Calculated properties

rev-vdW-DF2 run on MoSeTe [R3m] finished: enthalpy of formation = -0.45 eV/atom